First-principles data

At the r²SCAN level, the (10-12) surface of MgAs2O6 (space group P-31m) shows an ionisation energy of 7.72 eV.